Calculated properties

ScIr₂Al₃ in P6/mmm, No. 191, lattice fixed to that of YIr₂Al₃ by LDA => calculated band gap 0.00 eV
Ta3W2Ni in P4/mmm by r2SCAN+rVV10 => volume 15.9 Å³ per atom
In4Al2PAs5 in P3m1 by r2SCAN+rVV10 => volume 25.8 Å³ per atom
Mg₂LaZn₄ in I4/mmm, No. 139 by vdW-DF3-opt2 => formation energy -0.26 eV per atom
Zn₂Sn₃O₈ in C2/m, No. 12 by r2SCAN => mean distance from Sn to its 6 nearest neighbours 2.076 Å
SO₃ in P2₁/c, No. 14, under biaxial strain of +1.5% in the (001) plane by r2SCAN+D3(BJ) (remark: without LO-TO splitting) => highest zone-center phonon frequency 1526 cm⁻¹
YCo₂BGe in I4mm, No. 107 by HSE06 => calculated band gap 0.00 eV
Co2GaAl in Fm-3m by PBEsol => calculated band gap 0.00 eV
RaPbWO₆ in P312, No. 149 by mTASK (remark: doubtful) => hole mass (harmonic mean over directions) 2.262 m_e
BaMg2PAs in P3m1 by r2SCAN => calculated band gap 1.42 eV
Ti4GeSi in I422 by r2SCAN => resistivity from phonons at 300 K (in the basal plane) 38.44 μΩ cm, resistivity from phonons at 300 K (along c) 18.77 μΩ cm, electron-phonon coupling constant λ 0.258, electrons' mean free path at 300 K 7.690 nm
Zr2SSe3 in Pm by r2SCAN+D3(BJ) => volume 24.9 Å³ per atom
Hf₂ZrCN₂ in I4mm, No. 107 by r2SCAN => resistivity times mean free path, ρλ (along c) 17.80 10⁻¹⁶ Ω m²
CGe₁₃ in I-4m2, No. 119 by r2SCAN => density 5.372 g/cm³, mean distance to the nearest neighbour 2.380 Å, lattice constant a 3.905 Å, lattice constant c 38.77 Å, mean distance from the C site to its 4 nearest neighbours 2.208 Å
TlNbO₄ in P2/c, No. 13 by SevenNet-l3i5 (machine-learned potential) (remark: without LO-TO splitting) => highest zone-center phonon frequency 747 cm⁻¹
Rh₃Ag₂Sb in P-3m1, No. 164, under biaxial strain of +1.2% in the (0001) plane by PET-OMAD-S (machine-learned potential) => volume 15.7 Å³ per atom
TaNb₂IrNi₂ in I4/mmm, No. 139 by r2SCAN => density of states within about 0.4 eV of the Fermi level 0.895 states/eV per atom, highest zone-centre vibration of the computed cell 244.9 cm⁻¹, energy of mixing from Nb3IrNi2 and Ta3IrNi2 in the P4/mmm structure -1.825 meV/atom
AgInGe2O6 in R3 by r2SCAN => density 7.350 g/cm³, mean distance to the nearest neighbour 1.945 Å, lattice constant a 5.244 Å, lattice constant c 13.20 Å, mean distance from the Ag site to its 3 nearest neighbours 2.264 Å
SrCuIn in C2/m, No. 12 by r2SCAN+SOC => density of states within about 0.2 eV of the Fermi level 0.501 states/eV per atom
Zn6S3Se2Te in P3m1 by HSE06 => volume 22.5 Å³ per atom
BaRaCaSeO6 in F-43m by r2SCAN => static dielectric constant 15.2
MgNaAgSnS₄ in I-4, No. 82 by DD-RSH-CAM => calculated smallest direct gap 3.332 eV
Pb₂SnSSe₂ in Imm2, No. 44 by mBEEF => mean electron effective mass 0.16 electron masses
TiIrCdAl in F-43m, No. 216 by PET-OMat-S (machine-learned potential) => volume 16.0 Å³ per atom